Computed values

## rhombohedral potassium chromium selenide KCrSe2 (R3m, No. 160)
r2SCAN meta-GGA results
VB effective density of states at room temperature: 1.9e+20 cm^-3
valence-band separation E_v1 − E_v2 within the VBM spin channel: 0.00 eV
depth of the opposite-spin valence-band top below the VBM: 0.12 eV

## rhombohedral cesium rubidium zirconium chloride Cs2RbZrCl6 (R-3m, No. 166)
r²SCAN+rVV10 results
VB effective density of states at room temperature: 8.8e+20 cm^-3